First-principles data

Within LDA, the (010) facet of magnesium zinc oxide (Mg5ZnO6) [Cmmm] (thickness t = 6.3 Å) is found to have an electron affinity of 2.05 eV.

The (110) facet of magnesium oxide (MgO) [F-43m] (thickness t = 6.5 Å) was studied in r²SCAN, where its electron affinity equals 2.32 eV. Experimentally, MgO (Fm-3m) has an electron affinity of 1 eV.

The (11-20) facet of cadmium mercury sulfide (CdHgS2) [R3m] (thickness t = 6.3 Å) was studied in HSE06, where its electron affinity equals 4.18 eV.

Within PBE0@PBE, a 2D sheet of Bi2Sb2S3Te3 [Cm] (1-layer) (remark: doubtful) is found to have an electron affinity of 4.53 eV.

The (110) surface of zinc-blende CuCl [F-43m] (9.6 Å film) was studied in HSEsol (remark: doubtful: the cells may differ in a second way, such as a distortion that only some of them made, so their differences needn't come from the stated change), where its electron affinity equals 3.90 eV.

The (0001) surface of beta-Ge3N4 [P63/m] (6.2 Å film) was studied in GGA-PBEsol, where its electron affinity equals 5.04 eV.

Within r²SCAN, a (100)-oriented BaTeS2 surface [P-42_1m] (thickness t = 14.4 Å) is found to have an electron affinity of 3.99 eV.

Within PBE+D3(BJ), a 2D sheet of magnesium aluminum hydride (MgAl2H8) [P-3m1] (3-layer stack) is found to have an electron affinity of 3.22 eV.